Calculated properties

When VPt3 in Pm-3m is calculated with DFT-r2SCAN, the D(E$_F$) is 0.95 per eV per atom. We ran DFT-r2SCAN on Hf$_7$Sb$_2$As$_2$ in Imm2 and found that its D(E$_F$) is 0.64 per eV per atom.